Computed values

compound & system & functional & remark & result \\
\hline
amorphous oxide with a metal composition of In:Ga:Zn = 4:1:1 & Ga atom (bonded to 4 O; 2.35 Å from the defect) at interstitial H (charge -1; as a hydroxyl; nearest metals Ga at 2.3 Å, In at 2.4 Å, In at 2.6 Å, Zn at 2.7 Å and In at 2.7 Å) & HSE06 on r²SCAN geometries & such values missed their lab check; a learned potential made the glass; metals trap two of the electrons, and in HSE06 such forms are almost never as stable as charge +1 & ⁷¹Ga quadrupolar coupling constant C_Q -22.5 MHz \\
a-HfO$_{2}$ with OH coverage of 6.7 nm⁻² & surface O atom (bonded to H and 2 Hf; donating an H bond to O; 2.6 Å below the surface's top heavy atom) & r²SCAN on r²SCAN+rVV10 geometries & one small patch, and a learned potential made the glass & ground-state QTAIM charge of O -1.34 e; atoms-in-molecules (AIM) charge on O with the core vacancy present and its charge counted -0.81 e \\
bare Ru(0001) surface & reaction RuO4 → RuO3* + O* at a full inhibitor layer of methanethiol (bound by MeSH → CH3S* + ½ H2; 6.3 per nm²), less one molecule per cell,, supercell area 1.57 nm², p$_{gas}$ = 10 Pa & transition-state theory on rev-vdW-DF2//r²SCAN+rVV10 & not checked against measurements; from a constrained structure, not a true saddle; the inhibitors move aside, over an unknown barrier; with estimated vibrations & log10 of the fraction of impinging molecules that react at 250 °C 0.0 \\
α-cristobalite SiO2(101) with 4.9 single silanols per nm² & reaction O-Hf(NEt2)3* → O-Hf(NEt2)(NEtCHMe)* + HNEt2 (hydrogen transfer between ligands; following O-H* + Hf(NEt2)4 → O-Hf(NEt2)3* + HNEt2; the grafted Hf is bonded to one O and one OH of the surface), 1.63 nm² cell & HSE06-D3(BJ)//r²SCAN+rVV10 & not checked against measurements; other bonds change too & ΔE to the non-interacting products (reaction energy) 1.84 eV; energy change of reaction up to the adsorbed products 0.76 eV; E$_{des}$ (product) 1.08 eV \\